According to PBEsol, a sheet of HfS2SnTe2 (-1.5% in-plane uniaxial strain perpendicular to the shortest lattice vector) has a N(E) within ~0.2 eV of E_F of 0.258 states/eV per atom, a strain-induced change in total energy of 1.523 meV/atom and a uniaxial stress as force per unit width (positive for tension) of -0.761 N/m.